{"compound": "(0001)-oriented wurtzite Al0.67Sc0.33N between shorted (111)-oriented platinum electrodes", "system": "8 cation planes thick, ordered alloy with zigzag chains of the rarer cation, fcc Pt strained to fit the film, abrupt single-domain model, with Si in place of all the outermost cations at its top interface", "method": "PBEsol with a finer k-mesh on r2SCAN+rVV10 geometries", "remark": "not checked against measurements; an electrode reconstructed", "energy difference between polarization states (up minus down) [J m-2]": 0.55}
{"compound": "(0001)-oriented wurtzite Al0.67Sc0.33N between shorted (111)-oriented aluminum electrodes", "system": "8 cation planes thick, ordered alloy with zigzag chains of the rarer cation, fcc Al strained to fit the film, abrupt single-domain model, with 1 N added for each outermost cation at its top interface", "method": "LDA on r2SCAN+rVV10 geometries", "remark": "not checked against measurements; an electrode reconstructed", "energy difference between polarization states (up minus down) [J m-2]": 0.69}
{"compound": "shorted MIM structure with iridium-terminated IrAl(001) plates and a (001)-oriented P4mm PbTiO3 insulator", "system": "16 cation planes thick, ending in TiO2 below and PbO above, CsCl-type IrAl strained to fit the film, abrupt single-domain model", "method": "spin-polarized r2SCAN+rVV10 on geometries relaxed without spin", "remark": "not checked against measurements; the electrode is strained by up to 8.3%", "energy difference between polarization states (up minus down) [J m-2]": -0.76}